## Pb4SSe2Te [R3m], ε_biax = +1% in the (0001) plane
PBE results
strain perpendicular to the (0001) plane: -1.022 %

## hexagonal boron nitride, ε_biax = -0.75% in the (0001) plane
rev-vdW-DF2 results
strain perpendicular to the (0001) plane: -0.113 %